DFT results

SbO2 (space group I41/amd), on the lattice of BiO2 by WC => density of states within about 0.2 eV of the Fermi level 0.207 states/eV per atom